First-principles data

[PBEsol] tetragonal W5Si3 (tungsten silicide) (I4/mcm, No. 140): enthalpy of formation = -0.23 eV atom⁻¹ [measured: formation enthalpy = -195 kJ/mol (tetragonal, 298 K)]